First-principles data

Compound, Case, Functional, Remark, dNN(N–O) at q = +3 [Å], dNN(N–O) at q = +1 [Å], dNN(N–O) at q = 0 [Å], dNN(N–O) at q = -1 [Å]
quartz-type GeO2, N at an interstitial site (N_i), r²SCAN, this charge state isn't settled, 1.22, 1.19, 1.27, 1.41